Computed values

inward diffusion of H at the Si-terminated MnP-type RhSi(011) surface, axes b < a < c, 1.3 H atoms/nm², from its most stable site up to 2.15 Å deep to that 2.15 to 4.3 Å deep by RPBE on rescaled rev-vdW-DF2 geometries (remark: not checked against measurements) → overall barrier (without zero-point energy) 0.44 eV
C in-diffusion at Si-terminated PtSi(011), axes b < a < c, 1.3 C atoms/nm², from its most stable site on the surface to that up to 2.37 Å deep by r²SCAN+rVV10 on rescaled rev-vdW-DF2 geometries (remark: not checked against measurements; the saddle leads to a state with a displaced host atom) → overall barrier (without zero-point energy) 1.44 eV
hydroxylated monoclinic HfO2(-111), with 2.3 terminal OH and 2.3 bridging OH per nm², reaction O-H* + HfCp(NMe2)3 → O-Hf(C5H5)(NMe2)2* + HNMe2 (first ligand exchange), 1.31 nm² cell by rev-vdW-DF2//r²SCAN+rVV10 (remark: r2SCAN+rVV10 missed its lab check on barriers; a barrierless path may exist; a higher saddle may lie on the way; a lower path may exist; includes a rearrangement after desorption) → overall barrier (largest rise from any state to a later one, desorption included) 0.03 eV
Si(111), with one F on each top Si atom, etch step (*Si)3Si• + XeF2(g) → (*Si)3SiF + XeF(g) (the dangling bond taking F from XeF2), 1.15 nm² cell by rev-vdW-DF2//r²SCAN+rVV10 (remark: r2SCAN+rVV10 missed its lab check on barriers; no saddle was found; semilocal DFT tends to lower or remove radicals' barriers; the barrier from the intact adsorbed state is unknown) → overall barrier (largest rise from any state to a later one, desorption included) 0.08 eV